Calculated properties

Calculations on an orthorhombic Ti2Ga(001) slab [Cmcm] (d_slab = 6.8 Å) with r²SCAN yield a nearest-neighbor distance averaged over all atoms of 2.711 Å, a distance between the top and bottom atomic planes of the slab of 4.705 Å and a shortest interatomic distance of 2.646 Å.